DFT results

With r2SCAN+rVV10, we obtain for an isolated slab with 8 metal-atom layers built from bulk ferroelectric Pca21 HfO2 in the (110) orientation (clean slab at +3% equibiaxial strain, polar axis along [001]) (remark: not checked against measurements) a mean Bader charge of the cations in cation layer 1, counted inward from the surface and averaged over the two faces of 2.58 e, a mean Bader charge of the cations in cation layer 2, counted inward from the surface and averaged over the two faces of 2.66 e, a mean Bader charge of the cations in cation layer 3, counted inward from the surface and averaged over the two faces of 2.66 e and a mean Bader charge of the cations in cation layer 4, counted inward from the surface and averaged over the two faces of 2.67 e.
With r2SCAN+rVV10, we obtain for a substrate-free ZrO2 film 6 cation layers thick, cut parallel to the (001) plane of the antipolar Pbca crystal (clean surfaces, biaxial strain ε = +1.5%, indices of the 10.1 × 5.3 × 5.1 Å bulk cell) (remark: not checked against measurements) a mean Bader charge of the cations in cation layer 1, counted inward from the surface and averaged over the two faces of 2.59 e, a mean Bader charge of the cations in cation layer 2, counted inward from the surface and averaged over the two faces of 2.67 e and a mean Bader charge of the cations in cation layer 3, counted inward from the surface and averaged over the two faces of 2.68 e.
With r2SCAN+rVV10, we obtain for an unsupported 4-cation-layer Hf0.5Zr0.5O2 (001) slab cleaved from the tetragonal P42/nmc phase (indexed using lattice parameters 3.6, 3.6 and 5.2 Å, Hf planes alternating with Zr planes, 2 exchange(s) of type O → 2 F per 26 Å² on each of the two surfaces) (remark: not checked against measurements; the film left that phase as it relaxed, and what it became depends on the search) a mean Bader charge of the cations in cation layer 1, counted inward from the surface and averaged over the two faces of 2.79 e and a mean Bader charge of the cations in cation layer 2, counted inward from the surface and averaged over the two faces of 2.68 e.